{"formula": "monoclinic Rb2Ag3Cl5", "sg": "C2/m", "xc": "r2SCAN", "r2SCAN band gap without spin-orbit coupling [eV]": 2.40}
{"formula": "tetragonal KTlMg2F6", "sg": "P4/mmm", "xc": "r2SCAN", "r2SCAN band gap without spin-orbit coupling [eV]": 5.19}
{"formula": "triclinic C10H26Cl2MgN6O8", "sg": "P-1", "xc": "r2SCAN", "r2SCAN band gap without spin-orbit coupling [eV]": 3.66}
{"formula": "stannite copper zinc germanium sulfide", "sg": "I-42m", "xc": "r2SCAN", "r2SCAN band gap without spin-orbit coupling [eV]": 0.78, "experiment": "band gap 2.25 eV (stannite, 300 K, direct)"}